Computed values

Q: What does r²SCAN with spin-orbit coupling give for Ba2ZnP2 [Ibam]?
A: The VBM spin splitting (r2SCAN) is 0.000 meV, the Rashba spin-orbit coupling strength at the top of the valence band in r2SCAN is 0.00 eV Å, the CB-edge spin splitting Δ$_c$ from r2SCAN is 0.000 meV, the Rashba parameter at the conduction band minimum (r2SCAN) is 0.00 eV Å and the valence-band-edge valley splitting calculated with r²SCAN is 0.000 meV.

Q: What does r²SCAN with spin-orbit coupling give for Tl3NbTe4 [I-43m]?
A: The VBM spin splitting (r2SCAN) is 0.000 meV, the CB-edge spin splitting Δ$_c$ from r2SCAN is 130 meV, the Rashba parameter at the conduction band minimum (r2SCAN) is 1.40 eV Å, the r²SCAN single-axis weight of the spin polarisation at the bottom of the conduction band is 100 % and the r2SCAN overall share of conduction-band-edge spins along a single axis is 33 %.

Q: What does r²SCAN with spin-orbit coupling give for rhombohedral HgSe (mercury selenide) [#148]?
A: The VBM spin splitting (r2SCAN) is 0.000 meV, the Rashba spin-orbit coupling strength at the top of the valence band in r2SCAN is 0.00 eV Å, the CB-edge spin splitting Δ$_c$ from r2SCAN is 0.000 meV, the Rashba parameter at the conduction band minimum (r2SCAN) is 0.00 eV Å and the valence-band-edge valley splitting calculated with r²SCAN is 0.000 meV.

Task: estimate the r²SCAN with spin-orbit coupling result for trigonal BaSrSn$_4$As$_4$ (barium strontium tin arsenide) [#164].
Answer: VBM spin splitting (r2SCAN) 0.000 meV, Rashba spin-orbit coupling strength at the top of the valence band in r2SCAN 0.00 eV Å, CB-edge spin splitting Δ$_c$ from r2SCAN 0.000 meV, Rashba parameter at the conduction band minimum (r2SCAN) 0.00 eV Å and valence-band-edge valley splitting calculated with r²SCAN 0.000 meV

Q: What does r²SCAN with spin-orbit coupling give for orthorhombic Rb$_2$PtAs$_2$ (rubidium platinum arsenide) [#63]?
A: The VBM spin splitting (r2SCAN) is 0.000 meV, the Rashba spin-orbit coupling strength at the top of the valence band in r2SCAN is 0.00 eV Å, the CB-edge spin splitting Δ$_c$ from r2SCAN is 0.000 meV, the Rashba parameter at the conduction band minimum (r2SCAN) is 0.00 eV Å and the valence-band-edge valley splitting calculated with r²SCAN is 0.000 meV.

Q: What does r²SCAN with spin-orbit coupling give for orthorhombic PbSnS$_3$ (lead tin sulfide) [#62]?
A: The VBM spin splitting (r2SCAN) is 0.000 meV, the Rashba spin-orbit coupling strength at the top of the valence band in r2SCAN is 0.00 eV Å, the CB-edge spin splitting Δ$_c$ from r2SCAN is 0.000 meV, the Rashba parameter at the conduction band minimum (r2SCAN) is 0.00 eV Å and the valence-band-edge valley splitting calculated with r²SCAN is 0.000 meV.

Task: estimate the r²SCAN with spin-orbit coupling result for monoclinic NaSbTeSe [#9].
Answer: VBM spin splitting (r2SCAN) 151 meV, Rashba spin-orbit coupling strength at the top of the valence band in r2SCAN 3.20 eV Å, r²SCAN VB-edge uniaxial spin fraction 99 %, overall single-axis fraction of the VBM spin texture (r2SCAN) 90 % and CB-edge spin splitting Δ$_c$ from r2SCAN 261 meV

Task: estimate the r²SCAN with spin-orbit coupling result for Ra5SnSbI3 [Cm].
Answer: VBM spin splitting (r2SCAN) 1 meV, CB-edge spin splitting Δ$_c$ from r2SCAN 0.000 meV, Rashba parameter at the conduction band minimum (r2SCAN) 0.02 eV Å and valence-band-edge valley splitting calculated with r²SCAN 0.000 meV

Q: What does r²SCAN with spin-orbit coupling give for cubic Tl$_3$TaSe$_4$ (thallium tantalum selenide) [#217]?
A: The VBM spin splitting (r2SCAN) is 23 meV, the Rashba spin-orbit coupling strength at the top of the valence band in r2SCAN is 0.50 eV Å, the r²SCAN VB-edge uniaxial spin fraction is 100 %, the overall single-axis fraction of the VBM spin texture (r2SCAN) is 33 % and the CB-edge spin splitting Δ$_c$ from r2SCAN is 0.000 meV.

Q: What does r²SCAN with spin-orbit coupling give for KSnAs [P63mc]?
A: The VBM spin splitting (r2SCAN) is 51 meV, the Rashba spin-orbit coupling strength at the top of the valence band in r2SCAN is 0.59 eV Å, the r²SCAN VB-edge uniaxial spin fraction is 50 %, the overall single-axis fraction of the VBM spin texture (r2SCAN) is 50 % and the CB-edge spin splitting Δ$_c$ from r2SCAN is 9 meV.

Q: What does r²SCAN with spin-orbit coupling give for Ca2ThI6 [P3m1]?
A: The VBM spin splitting (r2SCAN) is 32 meV, the CB-edge spin splitting Δ$_c$ from r2SCAN is 0.000 meV, the Rashba parameter at the conduction band minimum (r2SCAN) is 0.00 eV Å and the valence-band-edge valley splitting calculated with r²SCAN is 32 meV.

Task: estimate the r²SCAN with spin-orbit coupling result for KAgTe [P63/mmc].
Answer: VBM spin splitting (r2SCAN) 0.000 meV, Rashba spin-orbit coupling strength at the top of the valence band in r2SCAN 0.00 eV Å, CB-edge spin splitting Δ$_c$ from r2SCAN 0.000 meV, Rashba parameter at the conduction band minimum (r2SCAN) 0.00 eV Å and valence-band-edge valley splitting calculated with r²SCAN 0.000 meV

Q: What does r²SCAN with spin-orbit coupling give for Hg4I7Br [Pmm2]?
A: The VBM spin splitting (r2SCAN) is 0.000 meV, the Rashba spin-orbit coupling strength at the top of the valence band in r2SCAN is 0.10 eV Å, the r²SCAN VB-edge uniaxial spin fraction is 82 %, the CB-edge spin splitting Δ$_c$ from r2SCAN is 1 meV and the Rashba parameter at the conduction band minimum (r2SCAN) is 0.18 eV Å.

Task: estimate the r²SCAN with spin-orbit coupling result for NaAgSnSe2 [Pmn21].
Answer: VBM spin splitting (r2SCAN) 4 meV, CB-edge spin splitting Δ$_c$ from r2SCAN 0.000 meV, Rashba parameter at the conduction band minimum (r2SCAN) 0.05 eV Å and valence-band-edge valley splitting calculated with r²SCAN 0.000 meV

Q: What does r²SCAN with spin-orbit coupling give for rhombohedral KIO$_3$?
A: The VBM spin splitting (r2SCAN) is 73 meV, the Rashba spin-orbit coupling strength at the top of the valence band in r2SCAN is 0.60 eV Å, the r²SCAN VB-edge uniaxial spin fraction is 50 %, the overall single-axis fraction of the VBM spin texture (r2SCAN) is 50 % and the CB-edge spin splitting Δ$_c$ from r2SCAN is 97 meV.

Task: estimate the r²SCAN with spin-orbit coupling result for BiHgOS [C2/m].
Answer: VBM spin splitting (r2SCAN) 0.000 meV, Rashba spin-orbit coupling strength at the top of the valence band in r2SCAN 0.00 eV Å, CB-edge spin splitting Δ$_c$ from r2SCAN 0.000 meV, Rashba parameter at the conduction band minimum (r2SCAN) 0.00 eV Å and valence-band-edge valley splitting calculated with r²SCAN 0.000 meV

Task: estimate the r²SCAN with spin-orbit coupling result for monoclinic Tl$_3$PbNbO$_5$ (thallium lead niobium oxide) [#8].
Answer: VBM spin splitting (r2SCAN) 2 meV, Rashba spin-orbit coupling strength at the top of the valence band in r2SCAN 0.06 eV Å, r²SCAN VB-edge uniaxial spin fraction 55 %, overall single-axis fraction of the VBM spin texture (r2SCAN) 55 % and CB-edge spin splitting Δ$_c$ from r2SCAN 2 meV

Q: What does r²SCAN with spin-orbit coupling give for orthorhombic K$_2$PdTe$_2$ (potassium palladium telluride) [#71]?
A: The VBM spin splitting (r2SCAN) is 0.000 meV, the Rashba spin-orbit coupling strength at the top of the valence band in r2SCAN is 0.00 eV Å, the CB-edge spin splitting Δ$_c$ from r2SCAN is 0.000 meV, the Rashba parameter at the conduction band minimum (r2SCAN) is 0.00 eV Å and the valence-band-edge valley splitting calculated with r²SCAN is 0.000 meV.

Task: estimate the r²SCAN with spin-orbit coupling result for tetragonal NaAgI$_2$ (sodium silver iodide) [#123].
Answer: VBM spin splitting (r2SCAN) 0.000 meV, Rashba spin-orbit coupling strength at the top of the valence band in r2SCAN 0.00 eV Å, CB-edge spin splitting Δ$_c$ from r2SCAN 0.000 meV, Rashba parameter at the conduction band minimum (r2SCAN) 0.00 eV Å and valence-band-edge valley splitting calculated with r²SCAN 0.000 meV

Q: What does r²SCAN with spin-orbit coupling give for orthorhombic Mg$_6$PtO$_8$ (magnesium platinum oxide) [#65]?
A: The VBM spin splitting (r2SCAN) is 0.000 meV, the Rashba spin-orbit coupling strength at the top of the valence band in r2SCAN is 0.00 eV Å, the CB-edge spin splitting Δ$_c$ from r2SCAN is 0.000 meV, the Rashba parameter at the conduction band minimum (r2SCAN) is 0.00 eV Å and the valence-band-edge valley splitting calculated with r²SCAN is 0.000 meV.

Q: What does r²SCAN with spin-orbit coupling give for trigonal Li$_2$LuYTe$_4$ (lithium lutetium yttrium telluride) [#164]?
A: The VBM spin splitting (r2SCAN) is 0.000 meV, the Rashba spin-orbit coupling strength at the top of the valence band in r2SCAN is 0.00 eV Å, the CB-edge spin splitting Δ$_c$ from r2SCAN is 0.000 meV, the Rashba parameter at the conduction band minimum (r2SCAN) is 0.00 eV Å and the valence-band-edge valley splitting calculated with r²SCAN is 0.000 meV.

Task: estimate the r²SCAN with spin-orbit coupling result for InCsI₂ [Amm2].
Answer: VBM spin splitting (r2SCAN) 138 meV, CB-edge spin splitting Δ$_c$ from r2SCAN 2 meV, Rashba parameter at the conduction band minimum (r2SCAN) 0.11 eV Å, r²SCAN single-axis weight of the spin polarisation at the bottom of the conduction band 93 % and r2SCAN overall share of conduction-band-edge spins along a single axis 93 %

Task: estimate the r²SCAN with spin-orbit coupling result for rhombohedral Hf$_3$N$_3$SeCl [#166].
Answer: VBM spin splitting (r2SCAN) 0.000 meV, Rashba spin-orbit coupling strength at the top of the valence band in r2SCAN 0.00 eV Å, CB-edge spin splitting Δ$_c$ from r2SCAN 0.000 meV, Rashba parameter at the conduction band minimum (r2SCAN) 0.00 eV Å and valence-band-edge valley splitting calculated with r²SCAN 0.000 meV

Q: What does r²SCAN with spin-orbit coupling give for Cs2Ra2Pt3 [I213]?
A: The VBM spin splitting (r2SCAN) is 32 meV, the Rashba spin-orbit coupling strength at the top of the valence band in r2SCAN is 0.35 eV Å, the r²SCAN VB-edge uniaxial spin fraction is 99 %, the overall single-axis fraction of the VBM spin texture (r2SCAN) is 33 % and the CB-edge spin splitting Δ$_c$ from r2SCAN is 96 meV.